Computed values

PET-MAD-S 1.6 (machine-learned potential) run on CsKH2F4(100) surface [I422, no. 97], 11.9 Å thick film (remark: doubtful: the cells may differ in a second way, such as a distortion that only some of them made, so their differences needn't come from the stated change) finished: specific surface energy = 0.12 J/m^2
DFT (LDA) run on Mg6CdZnSe8 [Cmmm], Cu substituting for Mg (site 2 of 2), 1 in 12 finished: unit-cell parameter a = 7.577 Å, unit-cell edge length b = 21.80 Å, c lattice constant = 3.797 Å, ⟨d⟩ from the doped site to its 6 NNs = 2.628 Å, per-atom volume change ΔV/V0 = -0.670 %
MS2 run on CdZn2S2Se [I-4m2], (100) surface, 9.9 Å film finished: calculated band gap = 2.05 eV
DFT-r2SCAN run on Rb2MnS2 [Ibam, no. 72], Cu replacing Mn, 1-in-6 replacement (remark: not the ground state) finished: total spin magnetic moment of the cell = 24 μ_B, maximum local spin moment = 4.210 μ_B